Calculated properties

formula; symmetry; system; method; remark; highest Γ-point phonon frequency [cm⁻¹]
ordered Mg0.5Hg0.5Te; Pmn2_1, orthorhombic; P = 4 GPa; PBEsol; "doubtful: two programs disagree under PBEsol; without LO-TO splitting"; 291
HfAu2Cs2Se3S; P1, triclinic; -; PBEsol; without LO-TO splitting; 342